Calculations on SbAsO3 (P2_1/c, monoclinic) with r2SCAN yield a high-frequency dielectric constant ε∞ of 4.09.